Calculated properties

crystal	space group	system	method	remark	result
BiRuO4	C2/c, No. 15	(11-1) facet, O termination above half a plane of Bi and O	r2SCAN	-	on-site magnetic moment μ of the outermost Ru atoms 1.23 μB
La2Au4Zn3Al	P-4m2	(112) surface, ending in AuZn over La2Au2ZnAl	r2SCAN	-	E_vac − EF 3.7 eV
bytízite (Cu3SbSe3)	-	nitrogen-on-selenium substitution (N_Se), site 4c at 0.01 0.25 0.36	HSE06	-	(−1/0) acceptor level above the valence band 0.03 eV; (−1/0) acceptor level below the conduction band 1.29 eV
wurtzite BeO	P63mc	vacancy of Be next to a vacancy of Be	PBE0	v_Be–v_Be(+2) can rearrange into a lower defect; v_Be–v_Be can rearrange into a lower defect	E_bind for V_Be• + V_Be• ⇌ (V_Be–V_Be)•• (isolated defects minus complex) -0.23 eV
LuPS4	P21/c	-	r2SCAN+rVV10	-	hull distance 0.0 meV/atom; energy of cohesion 4.58 eV atom⁻¹; mass per unit volume 4.04 g cm⁻³
KDy(CO3)2	C2/c, No. 15	(11-1) facet, O (out of CO2) termination above CO (out of CO2) and K, from the bulk band edges	HSE06	4f levels left out	CBM depth below vacuum 1.5 eV
olivine-type Mg2SiS4	-	sulfur on the silicon site (S_Si), in the growth that favours it most	r2SCAN with HSE06 band edges	-	charge-state +2 formation energy (EF at the VB maximum) -0.43 eV; charge-state +1 formation energy (EF at the VB maximum) 1.06 eV; charge-state 0 formation energy (EF at the VB maximum) 2.20 eV; charge-state -1 formation energy (EF at the VB maximum) 4.49 eV; charge-state -2 formation energy (EF at the VB maximum) 7.03 eV; charge-state -3 formation energy (EF at the VB maximum) 10.78 eV
CuAl2-type FeSn2	-	(110) facet, half a plane of Sn termination above Sn	r2SCAN	-	mean tensile surface stress (τ11 + τ22)/2 2.0 N/m